| Crystal | Space group | System | Theory | Remark | Result | experimental value |
|---|---|---|---|---|---|---|
| Ni₉GaB₈ | Cmcm, #63 | interstitial P (Pᵢ) | DFT (r2SCAN) | - | P-induced change in net cell magnetic moment (one atom added) 0.00 μB | - |
| kyawthuite (bismuth antimonate) | - | - | DFT (r2SCAN) | - | E_form -1.52 eV per atom | - |
| Mn₂Si | I4/mmm, #139 | (001) face | DFT (r2SCAN) | - | specific surface energy 2.41 J/m^2 | - |
| BiSeCl | Pnma | - | G0W0 from r2SCAN (with r2SCAN's spin-orbit coupling added) | - | smallest direct bandgap in single-shot GW (G₀W₀) with spin–orbit effects 2.21 eV; computed difference between the direct and fundamental band gaps (G0W0+SOC) 0.00 eV | - |
| ordered Bi₂Te₂.₅Se₀.₅ | C2/m, #12 | - | r2SCAN+rVV10 | - | incompressibility 31 GPa | - |
| yellow-phase RbSnI3 | Pnma | - | r2SCAN+rVV10 | - | E_form -1.03 eV per atom | - |
| WPt | Fd-3m, #227 | - | DFT (r2SCAN) | - | incompressibility 304 GPa | - |
| Zn₂AlO₂N | Cmc2₁, #36 | - | r2SCAN+rVV10 | - | D_calc 5.04 g/cm3; energy relative to competing phases 21 meV atom⁻¹; cohesive energy per atom 4.66 eV per atom | - |
| stannite-type Cu₂ZnSiTe₄ | - | - | hybrid DFT (HSE06) | - | computed band gap 1.02 eV | band gap = 1.47 eV (stannite, 300 K, direct) |
| ZrTaCo₄ | F-43m, #216 | - | DFT (r2SCAN) | - | average volume per atom 13.3 Å^3/atom | - |
| CdZnSb2 | P212121 | - | hybrid DFT (HSE06) | - | computed band gap 0.50 eV | - |
| barium superoxide (Ba(O₂)₂) | C2/c, #15 | - | r2SCAN+rVV10 | - | D_calc 4.75 g/cm3; energy relative to competing phases 47 meV atom⁻¹; cohesive energy per atom 4.00 eV per atom | - |
| Na3LiGa4Se6 | C2/m | - | r2SCAN+rVV10 | - | magnetization M 0.00 μB per atom | - |
| Fe5Co2 | R-3m | (11-20) surface | the study of adsorption in BEEF-vdW (on RPBE's structures) | - | Bayesian error estimate σ for the adsorption energy of oxygen (BEEF-vdW) 0.20 eV | - |
| Ga₈RhTa₇F₄₈ | P1, #1 | - | DFT (r2SCAN) | - | modulus of rigidity (G) 3 GPa; E 7 GPa | - |
| FeGeSi₃₀ | P1, #1 | (21-1) face, without spin polarization | DFT (r2SCAN) | may be polar | specific surface energy 1.52 J/m^2 | - |
| ZrNbO₄F | P222₁, #17 | - | DFT (r2SCAN) | - | incompressibility 153 GPa | - |
| Ba2CrO5 | C2/m | - | DFT (r2SCAN) | - | E_form -2.63 eV per atom | - |
| Zn2Sn2As3N | C2 | (001) surface | DFT (r2SCAN) | - | specific surface energy 0.61 J/m^2 | - |
| B82-Zr₂Al | - | (11-20) face | r2SCAN+rVV10 | - | E_vac − E_F 4.22 eV | - |
| AgGeSiP3 | Cm | - | DFT (r2SCAN) | - | E_form -0.08 eV per atom | - |
| ScMoO₄ | P2/c, #13 | - | r2SCAN+U | - | modulus of rigidity (G) 50 GPa; E 131 GPa | - |
| Rb₂TiTeO₆ | Fm-3m, #225 | - | hybrid DFT (HSE06) | - | computed E_g (direct) 2.67 eV | - |
| Sc₄Te₂Se | R-3m, #166 | - | DFT (r2SCAN) | - | incompressibility 66 GPa | - |